Computed values

4H-SiC (P63mc), S_Si, at the k site of Si, total magnetic moment 1 μ_B for q = -1 and 0 μ_B for q = -2 by DD-r2SCAN => (−1/−2) level relative to the valence band maximum 3.23 eV, (−1/−2) level's depth below the conduction band minimum 0.27 eV